r2SCAN run on SrReN3 in C2/c, No. 15 finished: energy separation between the two highest valence bands = 0.00 eV
r2SCAN run on SrLa5F17 in Cm, No. 8 finished: hole effective mass at 2° from the c axis = 1.7 m0, hole mass along the b-axis = 14 m0, effective hole mass along a direction tilted 2° from the normal to the b–c plane = 17 m0
r²SCAN+rVV10 run on ZnHPO4·H2O in P-1, No. 2 finished: ⟨V_Bader⟩(Zn) = 8.9 Å^3, ⟨V_Bader⟩(H) = 1.7 Å^3, ⟨V_Bader⟩(P) = 2.8 Å^3, ⟨V_Bader⟩(O) = 15.2 Å^3
r2SCAN run on Cs3BiF6 in P21/c finished: calculated minimum direct energy gap = 5.49 eV, calculated band gap in the presence of spin-orbit coupling = 4.52 eV
r2SCAN run on Hf4SiAs in P4/mcc, No. 124 finished: ε2^inter(3 eV) = 16, ε2^inter(5 eV) = 9.7
r²SCAN+rVV10 run on Y6Te2Se in C2/m, No. 12 finished: second-order elastic constant C44 = 48.7 GPa, second-order elastic constant C55 = 31.3 GPa, second-order elastic constant C66 = 58.1 GPa, second-order elastic constant C15 = -5.7 GPa, second-order elastic constant C25 = -4.1 GPa, second-order elastic constant C35 = 9.6 GPa
r²SCAN+U shifted to the HSE06 gap run on In2VF6 in P21/c, No. 14 finished: refractive index n for 589 nm light polarised at 58° to the c axis = 0.85, n (E ∥ b, λ = 589 nm) = 1.75, refractive index n at 20° from [100] (λ = 589 nm) = 1.91
r2SCAN run on Y3Ni4P4 in Immm finished: Ni–P nearest-neighbor distance = 2.17 Å, Y–Ni nearest-neighbor distance = 2.92 Å, Y–P nearest-neighbor distance = 2.92 Å
r²SCAN+rVV10 run on RbCeSeS in R3m, No. 160 finished: principal component of the electric field gradient at the sulfur site = 0.104 ×10²¹ V/m², EFG asymmetry parameter η at the S site = 0.00, unsigned quadrupole coupling constant (QCC) of S = 0.174 MHz, highest NQR transition frequency for S = 0.087 MHz
r2SCAN run on TiTaFe2 in Fm-3m, No. 225 finished: ε1 at 633 nm = 5.2, imaginary permittivity ε″ at 633 nm = 27
r2SCAN run on Na5Ti2F13 in C2/m, No. 12 finished: heat of formation = -3.38 eV/atom
r2SCAN run on La13Mg2 in P-1, No. 2 finished: ⟨V_Bader⟩(La) = 36.4 Å^3, ⟨V_Bader⟩(Mg) = 31.1 Å^3